wurtzite aluminium nitride, substitutional Zr impurity at the Al site adjacent to a substitutional Mg impurity at the Al site (ZrAl–MgAl), charge -1, spin 1/2, about Cs symmetry, nucleus: Mg with 4 N at 2.00 to 2.07 Å, part of the defect, 2.94 Å from the atom with the most spin by HSE06 => quadrupole coupling eQVzz/h of ²⁵Mg 7.51 MHz, field-gradient asymmetry η 0.85, net spin on the atom (in its Voronoi cell) 0.020 electrons, net p spin on the atom (in its PAW sphere) 0.001 electrons, net d spin on the atom (in its PAW sphere) 0.001 electrons
SiClCH3* → CH3* + SiCl* on Si/Ti-terminated Ti5Si3(0001) by optB88-vdW//rev-vdW-DF2 (remark: the same calculation in rev-vdW-DF2 missed its lab check; the program warned about an electronic state) => activation barrier from the adsorbed reactant 1.32 eV
adsorbate-free Ge(100) with buckled Ge-Ge dimers in a p(2×2) arrangement, Cl atom (bonded to Ge of the surface; one of 2 alike) of the adsorbed product of the step MoO2Cl* → MoO2* + Cl* (earlier: MoO2Cl2 dissociates at its bond to Cl), coverage 0.78 × 10¹⁴ cm⁻² by r2SCAN on r2SCAN+rVV10 geometries (remark: the product may have lower forms) => Bader charge of Cl (ground state) -0.55 e, Bader charge of Cl (with the core hole, counting its charge) 0.08 e, adsorbate's gain of Bader electrons with the core hole (which overstates the charge transfer) 0.28, range of the initial-state Cl 2p3/2 shifts over the like atoms (highest less lowest) 0.09 eV
amorphous In-Ga-Zn oxide (In:Ga:Zn = 1:2:1), Ga atom (bonded to 5 O; 3.71 Å from the defect) at an O vacancy holding one H (charge +1; as H on metal; the missing O was bonded to 1 In and 2 Zn; nearest metals Zn at 1.9 Å, In at 1.9 Å, Zn at 1.9 Å, Ga at 3.5 Å and Ga at 3.7 Å) by r2SCAN (remark: not checked against measurements; a learned potential made the glass; includes a lasting rearrangement of the glass; without the cell's charged background, about 0.2 eV higher per unit of positive charge; with the core hole its sign may differ) => initial-state Ga 1s binding-energy shift (relative to its element's mean in the defect-free film) -0.12 eV, initial-state Ga 1s binding-energy shift (relative to the same atom without the defect) 0.26 eV